First-principles data

## cubic InAl3As4 (No. 215), Pd_In center, an ordered alloy
HSE06 results
emission width at 300 K (electron capture at charge 0): 0.24 eV

## zinc blende indium(III) phosphide (No. 216), P_i center, net spin 1 μB at charge 0 and 0 μB at charge -1
HISS results
remark: such values missed their lab check
vertical photoionization energy (electron release from charge -1): 0.59 eV
vertical emission energy if radiative (hole capture at charge -1): 1.14 eV

## the reaction Al(CH3CH(CH2)CH3)2(Me-amd)* → Al(CH3CH(CH2)CH3)2* + Me-amd* on Al-terminated Ni2Al3(10-11), Me-amd: N,N'-dimethylacetamidinate
r2SCAN+rVV10//rev-vdW-DF2 results
remark: the same calculation in rev-vdW-DF2 missed its lab check
activation barrier from the adsorbed reactant: 0.47 eV
energy of the transition state relative to the gas-phase reactant: -2.02 eV

## aqueous oxidation of the Si-P bond of SiH2(OH)-PH2 (a cluster model of phosphorus-doped silicon) by H2O2 with F⁻, 3 further explicit waters, etchant at 1 mol/L, its parts already together, multistep oxidation
r2SCAN-D4/SMD//B3LYP-D4 results
remark: this method missed its lab check; the change with temperature is unreliable
log10 of the Eyring rate per bond in s⁻¹ (80 °C, 1 mol/L of preassociated etchant): 4.4

## Nb3Al (Pm-3n), free-standing 0.59 nm diameter [100] nanowire, 8 atoms per repeat, as Al2Nb6, 300 K, current along the wire
RPBE on rescaled r2SCAN geometries results
remark: not checked against measurements; functionals differ widely on its moments
ballistic conductance: 3.54 G₀
ballistic conductance per cross-sectional area: 0.999 ×10¹⁵ S/m²
ratio to the bulk's ballistic conductance per area: 1.04
ratio to the bulk's conductivity (at the same constant relaxation time): 1.49
share of the ballistic conductance in the majority spin channel: 55 %

## clean θ-TaN(0001) (Ta-terminated), ordered monolayer of the carboxylic acid C13H26O2 (R-COOH → RCOO* + ½ H2, R = dodecyl), 4.48 molecules per nm², 1 per cell
rev-vdW-DF2 results
remark: this kind of calculation missed its lab check; such tilts were far too large; a carboxylate has bent over, and binds through its carbon too
tilt of the tails from the surface normal: 40 degrees

## gaseous Cr(CO)6, name: hexacarbonylchromium
binary-encounter-Bethe (BEB) theory on G0W0 levels//ωB97X-D3(BJ) results
remark: not checked against measurements
total electron-impact ionization cross section at 70 eV: 21.1 Å²
total electron-impact ionization cross section at 100 eV: 21.8 Å²
total electron-impact ionization cross section at 200 eV: 18.8 Å²
total electron-impact ionization cross section at 500 eV: 11.9 Å²
total electron-impact ionization cross section at 1000 eV: 7.42 Å²

## amorphous In-Ga-Zn oxide (In:Ga:Zn = 2:1:3), nearest metal to an H on metal at interstitial H (charge -1)
LAK ΔSCF on r2SCAN geometries results
remark: not checked against measurements; a learned potential made the glass; without the cell's charged background, about 0.2 eV higher per unit of positive charge; some sites include a lasting rearrangement of the glass; most sites probably have a lower form
core-level In 3d binding-energy shift (relative to its element's mean in the defect-free film, mean over the 3 sites where it's bonded to 4 O and 1 H): -0.15 eV
core-level In 3d binding-energy shift (relative to its element's mean in the defect-free film, mean over the 3 sites where it's bonded to 5 O and 1 H): -0.18 eV

## amorphous ternary oxide containing gallium and zinc in a mole ratio of 1 to 2, nearest metal to an H on metal at interstitial H (charge -1)
HSE06 on r2SCAN geometries results
remark: such values missed their lab check; a learned potential made the glass; some sites include a lasting rearrangement of the glass; most sites probably have a lower form
size of the quadrupole coupling C_Q of ⁶⁷Zn (mean over 22 sites where that is Zn): 21.9 MHz
size of the quadrupole coupling C_Q of ⁶⁷Zn (lowest of 22 sites where that is Zn): 11.0 MHz
size of the quadrupole coupling C_Q of ⁶⁷Zn (highest of 22 sites where that is Zn): 38.7 MHz
scatter (1σ) of the size of the quadrupole coupling C_Q of ⁶⁷Zn (over 22 sites where that is Zn): 7.1 MHz
size of the quadrupole coupling C_Q of ⁶⁷Zn (mean over the 19 sites where it's bonded to 3 O and 1 H): 22.0 MHz
size of the quadrupole coupling C_Q of ⁶⁷Zn (mean over the 3 sites where it's bonded to 4 O and 1 H): 21.0 MHz

## orthorhombic Nb3B4 (No. 71), (100) top surface, current along [010], single crystal with fully diffuse surfaces
r2SCAN + a Boltzmann size-effect model results
remark: not checked against measurements; its bulk resistivity comes from a calculation that missed its lab check
square-wire resistivity at 295 K (5 nm wide): 35.3 μΩ cm
square-wire resistivity at 295 K (10 nm wide): 22.6 μΩ cm
square-wire resistivity at 295 K (20 nm wide): 16.1 μΩ cm

## 4H-carborundum, Re_Si center, 4H polytype, charge 0, spin 1/2, on the hexagonal site of Si, about Cs symmetry, nucleus: Si with 4 C at 1.88 to 1.89 Å, 3.14 Å from the atom with the most spin, mean of 2 alike
PBEsol on HSE06 geometries results
remark: a mean over unlike nuclei or directions
net spin on the atom (in its Voronoi cell): 0.008 electrons

## near-interfacial dangling bond on a C atom that replaces a top-layer Si and bonds to three other C atoms in SiO2-covered polar-face 4H-SiC (model 4), 0.9 Å into the 4H-SiC from interface 1, the Si face, (0001), of 4H-SiC against SiO2, total charge 0, reaction: C-Cl + H2O → C-OH + HCl
r2SCAN+rVV10 results
remark: one path at one site in one model; an end point may not be fully relaxed; not checked against measurements
energy of the transition state relative to the neutral passivated site alone and H2O in the gas: 2.35 eV
energy of the final state relative to the neutral passivated site alone and H2O in the gas: 0.27 eV

## bare (111) surface of cubic bixbyite In2O3, N atom (bonded to 2 C and Hf) of intact adsorbed HfCp(NMe2)3, coverage 0.56 per nm²
HSE06 ΔSCF on r2SCAN+rVV10 geometries results
remark: not checked against measurements; at best metastable, as a reacted form is lower
core-level N 1s binding-energy shift (relative to N bonded to 2 C and Hf in gaseous HfCp(NMe2)3, a mean over 3 such atoms): -0.11 eV

## beta-gallia (No. 12), (In_Ga–Ca_Ga) defect complex, charge +1, spin 1, on the Ga site with 6 O at a mean 2.00 Å and the Ga site with 6 O at a mean 2.00 Å, about C1 symmetry, nucleus: Ca with 6 O at 2.13 to 2.32 Å, part of the defect, 2.32 Å from the atom with the most spin
HSE06 results
remark: the isotropic part lacks core polarization
isotropic ⁴³Ca hyperfine coupling a: 2.29 MHz
axial ⁴³Ca hyperfine coupling b (A∥ = a + 2b): -0.28 MHz

## amorphous ternary oxide containing gallium and zinc in a mole ratio of 2 to 1, Zn atom (bonded to 4 O; 3.41 Å from the defect) at an O vacancy with one H 3.0 Å away (charge -1; as H on metal; the missing O was bonded to 2 Ga and 2 Zn; the metals nearest to the vacant site are Ga at 1.1 Å, Ga at 1.7 Å, Zn at 2.5 Å, Ga at 3.2 Å and Zn at 3.4 Å)
LAK on r2SCAN geometries results
remark: such values missed their lab check; a learned potential made the glass; metals trap two of the electrons; includes a lasting rearrangement of the glass
quadrupole coupling C_Q of ⁶⁷Zn: -30.2 MHz

## zinc blende gallium(III) arsenide, Fe_i center, charge +2, spin 2, about C3v symmetry, nucleus: Ga with 4 As at 2.43 to 2.55 Å, 5.02 Å from the atom with the most spin, mean of 3 alike
DD-PBE0 on HSE06 geometries results
remark: the isotropic part lacks core polarization
isotropic ⁶⁹Ga hyperfine coupling a: 0.69 MHz
axial ⁶⁹Ga hyperfine coupling b (A∥ = a + 2b): 2.00 MHz

## hafnium zirconate (No. 7), Ag_Hf center, polar orthorhombic phase, Hf and Zr in alternate (001) planes, charge -2, spin 1/2, about C1 symmetry, nucleus: O with 1 Hf at 2.01 Å, 1 Zr at 2.10 Å and 1 Ag at 2.16 Å, 2.16 Å from the atom with the most spin
r2SCAN on HSE06 geometries results
quadrupole coupling eQVzz/h of ¹⁷O: -3.23 MHz
net spin on the atom (in its Voronoi cell): 0.130 electrons

## α-aluminium oxide, (N_O–F_O) defect complex, charge -1, spin 1/2, about C1 symmetry, nucleus: O with 4 Al at 1.86 to 1.90 Å, 1.87 Å from the atom with the most spin
DD-PBE0 on HSE06 geometries results
remark: this charge is never the stable one; the sign means little, as η is near 1
quadrupole coupling eQVzz/h of ¹⁷O: -2.00 MHz

## wurtzite AlN (P63mc), Mg on Al's site next to interstitial H, net spin 0 μB at charge 0 and 1 μB at charge -1, in a metastable form at charge -1
r2SCAN results
remark: one charge is never the lowest (negative U); one vibration describes it poorly; such values missed their lab check
Huang Rhys factor (charge 0, from the geometry of charge -1): 19
effective phonon energy (charge 0, along the 0/-1 configuration coordinate): 195 meV
effective phonon energy (charge -1, along the 0/-1 configuration coordinate): 72 meV

## the reaction TiCpCl3* → TiCpCl2* + Cl* on Al-terminated Al3Ti(110) precovered with 17.1 H per nm², 1.4 nm² cell
rev-vdW-DF2 results
remark: this method missed its lab check on clean surfaces' barriers; the layer rearranges into a higher form than its reference, and a lower one may exist; the search may have missed a lower arrangement of the layer; any barrier to entering the layer is left out
energy of the transition state relative to the gas-phase reactant: -0.89 eV

## subsurface interstitial F under the Si-terminated TaSi2(10-12) surface, the most weakly bound atom of an adsorbed layer of 4.9 F atoms/nm² (5 per cell), with the others left on the surface, most stable site 2.15 to 4.3 Å deep
rev-vdW-DF2 results
remark: a host atom moved far off its site
height of F above the clean surface's top atoms: -3.56 Å
distance from F to the nearest Si: 1.78 Å
distance from F to the nearest other F of the layer: 5.31 Å
Bader charge of F: -0.94 e

## reactant complex of the gas-phase protolysis ScCp2Cl + CH3OH → Sc(CH3O)CpCl + CpH, singlet
ωB97X-D3(BJ) results
Sc-C distance (bond that the reaction breaks): 2.45 Å
Sc-C Mayer bond order (bond that the reaction breaks): 1.81
H-O distance (bond that the reaction breaks): 0.97 Å
H-O Mayer bond order (bond that the reaction breaks): 0.89
Sc-O distance (bond that the reaction forms): 2.28 Å
Sc-O Mayer bond order (bond that the reaction forms): 0.33

## amorphous InGaZnO_x (In/Ga/Zn molar ratio 3/2/1), In atom (bonded to 5 O; 3.13 Å from the defect) at an O vacancy (charge 0; the missing O was bonded to 1 In, 1 Ga and 1 Zn; nearest metals Zn at 1.5 Å, Ga at 1.7 Å, In at 2.5 Å, In at 3.1 Å and Ga at 3.4 Å)
HSE06 on r2SCAN geometries results
remark: such values missed their lab check, which had only other elements; a learned potential made the glass
quadrupole coupling C_Q of ¹¹⁵In: -425 MHz

## amorphous ternary oxide containing indium and gallium in a mole ratio of 3 to 1, O atom (bonded to 4 In; 2.80 Å from the defect) at an O vacancy (charge +2; the missing O was bonded to 3 In and 1 Ga; nearest metals In at 2.0 Å, In at 2.0 Å, Ga at 2.2 Å, In at 2.6 Å and Ga at 3.7 Å)
r2SCAN results
remark: such values missed their lab check; a learned potential made the glass
quadrupole coupling C_Q of ¹⁷O: 6.59 MHz
field-gradient asymmetry η: 0.27